Calculated properties

gaseous Co((CH3)3CNH)(CO)3 by r2SCAN-D4//ωB97X-D3(BJ) (remark: a ground state's spin is unsure) => ES − ET -15.9 kJ/mol
gaseous RhCl2F by PBE0-D3(BJ)//ωB97X-D3(BJ) => ES − ET 32.2 kJ/mol